Simulation summary

According to PBEsol, a 180° domain wall on the (010) plane of Pca2_1 ZrO2 (with the tetragonal pattern kept and the polar layers shifted by half a cell) (remark: not checked against measurements) has a γ_DW of 264.5 mJ/m², a DW motion barrier for a uniform one-step displacement of the whole wall, O confined to its cation tetrahedron of 51.6 mJ/m² and a ΔP across the domain wall with O confined to its cation tetrahedron of 108.8 μC cm⁻².
At the r2SCAN level, a 180° domain wall on the (010) plane of Pca2_1 HfO2 (with the tetragonal pattern kept and the polar layers in register, at +1% biaxial strain across the polar axis) (remark: not checked against measurements) shows a γ_DW of 335.4 mJ/m², a DW motion barrier for a uniform one-step displacement of the whole wall, O confined to its cation tetrahedron of 98.8 mJ/m² and a ΔP across the domain wall with O confined to its cation tetrahedron of 96.6 μC cm⁻².
According to PBEsol, a 180° domain wall on the (100) plane of Pca2_1 Hf0.5Zr0.5O2 (with the tetragonal pattern kept and the polar layers shifted by half a cell, cations ordered in planes that alternate along c) (remark: not checked against measurements; the cell's two walls differ) has a γ_DW of 406.4 mJ/m².